First-principles data

formula, symmetry, functional, remark, enthalpy of mixing ΔH_mix from the C2 end members GeO2 and SiO2 [meV per atom]
ordered Si0.5Ge0.5O2, P1, r²SCAN+D3(BJ)-ATM, doubtful: it includes the strain energy of another functional's geometry, 10.65
ordered Si0.75Ge0.25O2, P1, LDA, doubtful: it includes the strain energy of another functional's geometry, 8.021